DFT results

We ran r2SCAN+rVV10 shifted to the HSE06 gap on CeIn2PuSe4 (space group P2/m) and found that its refractive index at long wavelengths is 2.76, its electronic permittivity is 7.64, its refractive index at 589 nm is 3.13, its birefringence at long wavelengths is 0.024, its birefringence at 589 nm is 0.121 and its onset of direct absorption at 1 per μm is 1.52 eV.